Computed values

r²SCAN + T-matrix gives interstitial Ta in 3C-SiC (F-43m) (charge +3) (remark: not checked against measurements; the defect's scattering is probably a little low; a weak resonance can come from the cell's size) a ν_res for phonon scattering of 2.9 THz. r²SCAN + T-matrix gives W_B in zinc-blende BP (charge state +1, 2 unpaired electrons) (remark: not checked against measurements; leaves out scattering by the defect's spin or reorientation) a ν_res for phonon scattering of 2.8 THz. PBEsol (partly with r²SCAN force constants) + T-matrix predicts that F_i in C (No. 227) (charge state q = 0, spin S = 1/2) (remark: not checked against measurements; leaves out scattering by the defect's spin or reorientation; from a small supercell, whose images affect the defect strongly; rough, as an atom is too loosely held to be harmonic) has a ν_res for phonon scattering of 2.7 THz. HSE06 (partly with r²SCAN force constants) + T-matrix gives F_i in cubic BN (net charge -1 e) (remark: not checked against measurements; the defect's scattering is probably a little low; a weak resonance can come from the cell's size) a ν_res for phonon scattering of 8.1 THz. PBEsol (partly with r²SCAN force constants) + T-matrix gives H_i in Si (net charge +1 e) (remark: not checked against measurements; rough, as an atom is too loosely held to be harmonic; rough, as it relaxed to another structure than r2SCAN's; that move may be an artifact of one k-point; rough, as its distortion may be an artifact of one k-point) a ν_res for phonon scattering of 6.4 THz. PBEsol (partly with r²SCAN force constants) + T-matrix predicts that interstitial As in β-Si3N4 (P63/m) (charge +2, 1 unpaired electron) (remark: not checked against measurements; the defect's scattering is probably a little low; a weak resonance can come from the cell's size; leaves out scattering by the defect's spin or reorientation; this method makes the pure crystal's conductivity far too high; rough, as an atom is too loosely held to be harmonic) has a ν_res for phonon scattering of 1.7 THz. r²SCAN + T-matrix gives Hf_Al in AlN (net charge +1 e) (remark: not checked against measurements; the defect's scattering is probably a little low; a weak resonance can come from the cell's size) a ν_res for phonon scattering of 3.1 THz. r²SCAN + T-matrix gives Au on Zn's site in ZnInGaO4 (R3m) (ordered model, charge +1) (remark: not checked against measurements; the defect's scattering is probably a little low; a weak resonance can come from the cell's size; the real, disordered material conducts heat much less well) a ν_res for phonon scattering of 2.0 THz. PBEsol (partly with r²SCAN force constants) + T-matrix gives Ni_B in zinc-blende BAs (charge state -1, 2 unpaired electrons) (remark: not checked against measurements; leaves out scattering by the defect's spin or reorientation; from a small supercell, whose images affect the defect strongly; sensitive to a small gap between the defect's levels) a ν_res for phonon scattering of 1.8 THz. PBEsol (partly with r²SCAN force constants) + T-matrix gives interstitial H in zinc-blende GeSi (F-43m) (ordered model, charge +1) (remark: not checked against measurements; the real, disordered material conducts heat much less well; rough, as an atom is too loosely held to be harmonic) a ν_res for phonon scattering of 1.9 THz.